At the PBEsol on HSE06 geometries level, the model's only O atom bonded to two Hf and two In in the amorphous HfO2 in a stack of amorphous In₃GaZn₂O₈ capped with amorphous HfO₂ (remark: atoms' shifts narrowly missed their lab check; one small model of the interface) shows an initial-state O 1s binding-energy shift (relative to the mean line inside the amorphous HfO2) of 0.59 eV.
According to r²SCAN, an O atom (bonded to 2 Ga and 1 Zn; 3.75 Å from the defect) at interstitial H (charge +1; as a hydroxyl; nearest metals Ga at 2.4 Å, Zn at 2.5 Å, Ga at 2.6 Å, Ga at 3.0 Å and Ga at 3.1 Å) in a-GaZnO (Ga:Zn = 2:1) (remark: not checked against measurements; a learned potential made the glass; without the cell's charged background, about 0.2 eV higher per unit of positive charge; with the core hole its sign may differ) has an initial-state O 1s binding-energy shift (relative to its element's mean in the defect-free film) of 0.04 eV and an initial-state O 1s binding-energy shift (relative to the same atom without the defect) of -0.18 eV.
At the r²SCAN level, an O atom (bonded to 3 Ga; 3.76 Å from the defect) at interstitial H (charge -1; as H on metal; nearest metals Ga at 1.5 Å, In at 2.5 Å, Ga at 2.8 Å, Ga at 2.9 Å and Ga at 3.2 Å) in a-InGaO (In:Ga = 1:5) (remark: not checked against measurements; a learned potential made the glass; usually not the lowest form at this charge; without the cell's charged background, about 0.2 eV higher per unit of positive charge; with the core hole its sign may differ) shows an initial-state O 1s binding-energy shift (relative to its element's mean in the defect-free film) of 0.17 eV and an initial-state O 1s binding-energy shift (relative to the same atom without the defect) of 0.15 eV.
According to r²SCAN, an O atom (bonded to 1 In and 2 Zn; 3.64 Å from the defect) at an O vacancy holding one H (charge +1; as H on metal; the missing O was bonded to 1 In and 2 Zn; nearest metals Zn at 1.7 Å, Zn at 1.9 Å, In at 2.2 Å, Zn at 3.3 Å and Zn at 3.5 Å) in a-InZnO (In:Zn = 1:1) (remark: not checked against measurements; a learned potential made the glass; without the cell's charged background, about 0.2 eV higher per unit of positive charge; with the core hole its sign may differ) has an initial-state O 1s binding-energy shift (relative to its element's mean in the defect-free film) of -0.30 eV and an initial-state O 1s binding-energy shift (relative to the same atom without the defect) of 0.10 eV.
At the r²SCAN level, an O atom (bonded to 1 Ga and 3 Zn; 3.66 Å from the defect) at interstitial H (charge +1; as a hydroxyl; nearest metals Ga at 2.5 Å, Zn at 2.6 Å, Zn at 2.7 Å, Ga at 2.8 Å and Zn at 3.0 Å) in a-GaZnO (Ga:Zn = 1:2) (remark: not checked against measurements; a learned potential made the glass; includes a lasting rearrangement of the glass; without the cell's charged background, about 0.2 eV higher per unit of positive charge; with the core hole its sign may differ) shows an initial-state O 1s binding-energy shift (relative to its element's mean in the defect-free film) of 0.36 eV and an initial-state O 1s binding-energy shift (relative to the same atom without the defect) of 0.16 eV.
At the r²SCAN level, an O atom (neighbours Ga at 1.81 Å (which has 4 O), Ga at 1.87 Å (4 O), In at 2.17 Å (4 O); 2.36 Å from the defect) at interstitial H (charge -1; as H on metal; nearest metals Ga at 1.8 Å, In at 2.0 Å, In at 2.7 Å, Ga at 3.2 Å and In at 3.4 Å) in amorphous In-Ga oxide (In:Ga = 1:2) (remark: not checked against measurements; a learned potential made the glass; usually not the lowest form at this charge; without the cell's charged background, about 0.2 eV higher per unit of positive charge; with the core hole its sign may differ) shows an initial-state O 1s binding-energy shift (relative to its element's mean in the defect-free film) of 0.06 eV and an initial-state O 1s binding-energy shift (relative to the same atom without the defect) of -0.75 eV.
According to r²SCAN, an O atom (bonded to 1 In and 2 Ga; to 2 In and 2 Ga without the defect; 2.50 Å from the defect) at an O vacancy holding one H (charge -1; as H on metal; the missing O was bonded to 2 In and 1 Ga; nearest metals Ga at 1.5 Å, In at 2.0 Å, In at 2.6 Å, In at 3.2 Å and Ga at 3.2 Å) in a-InGaO (In:Ga = 2:1) (remark: not checked against measurements; a learned potential made the glass; it may ionize in a larger cell; metals trap two of the electrons, and in HSE06 such forms are almost never as stable as charge +1; without the cell's charged background, about 0.2 eV higher per unit of positive charge; with the core hole its sign may differ) has an initial-state O 1s binding-energy shift (relative to its element's mean in the defect-free film) of -0.32 eV and an initial-state O 1s binding-energy shift (relative to the same atom without the defect) of -0.30 eV.
At the r²SCAN level, an O atom (bonded to 4 In; 2.97 Å from the defect) at interstitial H (charge -1; as a hydroxyl; nearest metals In at 2.5 Å, In at 2.6 Å, In at 2.7 Å, In at 2.9 Å and In at 3.0 Å) in amorphous In2O3 (remark: not checked against measurements; a learned potential made the glass; it may ionize in a larger cell; metals trap two of the electrons, and in HSE06 such forms are almost never as stable as charge +1; without the cell's charged background, about 0.2 eV higher per unit of positive charge; with the core hole its sign may differ) shows an initial-state O 1s binding-energy shift (relative to its element's mean in the defect-free film) of 0.13 eV and an initial-state O 1s binding-energy shift (relative to the same atom without the defect) of -0.11 eV.